Computed values

Task: estimate the ωB97M-V//r2SCAN+rVV10 result for the reaction WF5* → WF4* + F* (further dissociation; following WF6 → WF5* + F*; the grafted W is bonded to two O of the surface) on clean monoclinic ZrO2(-111) (A = 1.33 nm² per surface cell) (remark: not checked against measurements).
Answer: activation barrier 0.40 eV and reverse barrier 0.51 eV

Q: What does r2SCAN meta-GGA give for vacancy-compensated Tb-doped ZrO2 in the antipolar Pbca structure, 6.25% Tb on cation sites, 1.56% V_O on O sites (fully relaxed, single Zr30Tb2O63 SQS) (remark: not checked against measurements)?
A: The shortest edge of the pseudocubic cell is 5.065 Å, the middle edge of the pseudocubic cell is 5.129 Å and the longest edge of the pseudocubic cell is 5.284 Å.

Q: What does HSE06 hybrid DFT give for a N_B center in hexagonal boron nitride (spin-polarized, total moment 0 μB at charge state 0 and 1 μB at charge state -1) (remark: a lower electronic state was found; the same atoms are lower as another defect; one vibration describes it poorly; from an extrapolated curve; such values missed their lab check)?
A: The Huang Rhys factor (charge -1, from the geometry of charge 0) is 56.

Q: What does PBEsol ΔSCF on r2SCAN+rVV10 geometries give for a surface O atom (bonded to 3 Hf; 3.2 Å below the adsorbate-free surface's top heavy atom; one of 2 alike) beside intact adsorbed Hf(NEtMe)4 on HfO2(-111) (monoclinic, fluorinated, F coverage 18.3 nm⁻²) (coverage 0.76 × 10¹⁴ cm⁻²) (remark: its lab check passed, but had no case like this; the surface is metastable, as it has a lower form; a bond of the surface opens)?
A: The core-level O 1s binding energy (from the vacuum level of the adsorbate-free surface, calibrated to one measured line) is 537.63 eV and the core-level O 1s binding-energy shift (relative to the substrate's own line) is -0.20 eV.

Q: What does r2SCAN+rVV10 give for an isolated Cl atom on free-standing pristine single-layer 1H-WSe2 (at the landing position)?
A: The harmonic wavenumber of the guest with the sheet held still (highest mode) is 162 cm-1.

Task: estimate the r2SCAN meta-GGA result for an In atom (bonded to 6 O; 3.50 Å from the defect) at an O vacancy holding two H (charge +2; as one H on metal and a hydroxyl; the missing O was bonded to 1 In and 2 Zn; nearest metals Zn at 1.7 Å, In at 2.1 Å, Zn at 2.5 Å, In at 3.4 Å and In at 3.5 Å) in amorphous indium zinc oxide with an atomic In:Zn ratio of 2:1 (remark: such values missed their lab check, which had only other elements; a learned potential made the glass).
Answer: quadrupole coupling C_Q of ¹¹⁵In -136 MHz and field-gradient asymmetry η 0.44

Q: What does optB88-vdW//rev-vdW-DF2 give for cyclo[CH2CHCHCHCHCH] adsorbed on Ru(0001) precovered with 3.9 CO per nm² (in-plane cell area 1.02 nm²) (remark: the same calculation in rev-vdW-DF2 missed its lab check on clean surfaces)?
A: The formation energy (against CH4(g) and H2(g)) is 4.01 eV and the change in adsorption energy from the clean surface (positive if weaker) is -0.04 eV.

Q: What does r2SCAN+rVV10 with HSE06 band edges give for K on Hf's site in 1T-HfS2 (P-3m1) (in the growth that favours it most, with chemical potentials relative to the elements of -2.61 eV for K and -5.1 eV for Hf) (remark: a lower state may be missing; not checked against measurements)?
A: The formation energy with Fermi level at valence band top (charge -3) is 6.22 eV and the formation energy with Fermi level in mid gap is 3.44 eV.

Task: estimate the r2SCAN molecular dynamics result for one impact of a neutral 50 eV Ar atom on Mo(110), with half a layer of O in threefold hollows (2×1) (incident along the normal, on a line that passes 0.97 Å from Mo 0.1 Å below the top and 1.70 Å from Mo at the top, slab at 0 K) (remark: one trajectory, not a mean).
Answer: kinetic energy of the atoms that stay (at the run's end, after 700 fs) 7.05 eV, gain in potential energy (at the run's end, after 700 fs) 7.29 eV and energy carried off by the damping that stands for the surrounding solid (at the run's end, after 700 fs) 30.39 eV

Q: What does HSE06 hybrid DFT give for Fe on Al's site in wurtzite AlN (P63mc) (charge 0, spin 5/2, about C3v symmetry, nucleus: N with 3 Al at 1.88 Å and 1 Fe at 1.97 Å, 1.97 Å from the atom with the most spin)?
A: The isotropic ¹⁴N hyperfine coupling a is 4.12 MHz, the axial ¹⁴N hyperfine coupling b (A∥ = a + 2b) is 0.92 MHz, the quadrupole coupling eQVzz/h of ¹⁴N is 0.28 MHz, the field-gradient asymmetry η is 0.00, the net spin on the atom (in its Voronoi cell) is 0.170 electrons and the net s spin on the atom (in its PAW sphere) is 0.008 electrons.

Task: estimate the harmonic transition-state theory on rev-vdW-DF2 result for the reaction iPr-dad* → CH3CH(CH3)NCHCNCH(CH3)CH3* + H* on Co/Si-terminated CoSi2(110) (iPr-dad: 1,4-diisopropyl-1,4-diazabutadiene) (remark: this method missed its lab check on barriers).
Answer: log10 of the forward rate constant in s⁻¹ (200 °C) 10.2, log10 of the forward rate constant in s⁻¹ (300 °C) 10.8, log10 of the forward rate constant in s⁻¹ (400 °C) 11.2, log10 of the backward rate constant in s⁻¹ (300 °C, per site at unit coverages) 8.2 and log10 of the reaction probability per collision from the gas (300 °C) 0.0

Q: What does r2SCAN+rVV10//rev-vdW-DF2 give for the dissociation of adsorbed SiH3CH3 into adsorbed CH3 and SiH3 on Si-terminated Mo3Si(110) with 5.9 preadsorbed I atoms per nm² (in-plane cell area 1.35 nm²) (remark: the same calculation in rev-vdW-DF2 missed its lab check on clean surfaces' barriers; an adsorbed state may be short-lived; the layer rearranges into a higher form than its reference, and a lower one may exist)?
A: The reverse activation barrier from the separately adsorbed products is 0.27 eV.

Q: What does r2SCAN+rVV10 give for the band of the O-H stretch of OH bonded to Si (one mode per cell) at the reacting site after the step O-H* + O-HfI3* → (O)2HfI2* + HI (earlier: HfI4 binds at O-H and loses I as HI) on amorphous SiO2 with a surface OH density of 4.1 nm⁻² (in-plane cell area of 1.5 nm²) (remark: not checked against measurements; one small patch, and a learned potential made the glass; the product may have lower forms)?
A: The infrared intensity (per cell, field normal to the surface) is 14 km/mol.

Task: estimate the r2SCAN+rVV10 on rev-vdW-DF2 geometries result for an ordered monolayer of the phosphonic acid C7H9O3P (R-PO(OH)2 → RPO3H* + H*, R = benzyl, H* on a surface anion) on pristine GaN(10-10) (areal density 4.06 nm⁻², 2-molecule supercell) (remark: not checked against measurements; protons moved, so the layer isn't quite the equation's product).
Answer: reaction energy per molecule (from the uncoated surface and the gas, negative if favourable) -4.95 eV

Task: estimate the r2SCAN meta-GGA result for an O atom (bonded to 3 Ga; 3.62 Å from the defect) at interstitial H (charge +1; as a hydroxyl; nearest metals Ga at 2.4 Å, Zn at 2.4 Å, Ga at 3.0 Å, Zn at 3.1 Å and Zn at 3.5 Å) in amorphous Ga-Zn oxide (Ga:Zn = 1:1) (remark: not checked against measurements; a learned potential made the glass; without the cell's charged background, about 0.2 eV higher per unit of positive charge; with the core hole its sign may differ).
Answer: initial-state O 1s binding-energy shift (relative to its element's mean in the defect-free film) 0.17 eV and initial-state O 1s binding-energy shift (relative to the same atom without the defect) 0.24 eV

Q: What does r2SCAN meta-GGA give for a Ga atom (bonded to 4 O; 2.66 Å from the defect) at an O vacancy (charge +2; the missing O was bonded to 3 Ga; nearest metals Ga at 2.4 Å, Ga at 2.5 Å, Ga at 2.7 Å, Ga at 3.1 Å and Ga at 3.7 Å) in Ga2O3 in the amorphous phase (remark: not checked against measurements; a learned potential made the glass; includes a lasting rearrangement of the glass; without the cell's charged background, about 0.2 eV higher per unit of positive charge; with the core hole its sign may differ)?
A: The initial-state Ga 1s binding-energy shift (relative to its element's mean in the defect-free film) is -0.02 eV and the initial-state Ga 1s binding-energy shift (relative to the same atom without the defect) is 0.13 eV.